Simulation summary

amorphous SiO₂ surface at a coverage of 4.1 Si-CH₃ groups per nm², Cl atom (in Cl3Zr; bonded to Zr; one of 3 alike) of reacted ZrCl4 (split into Cl3Zr (on O) and Cl (on Si)), coverage 0.69 per nm²
functional: r2SCAN on r2SCAN+rVV10 geometries
remark: one small patch, and a learned potential made the glass; other products may be lower
initial-state Bader charge of Cl (no core hole): -0.62 e
final-state Bader charge of Cl, including the core-hole charge: 0.09 e
extra electrons in the adsorbate's Bader volumes with the core hole relative to the ground state (overestimate of charge transfer): 0.15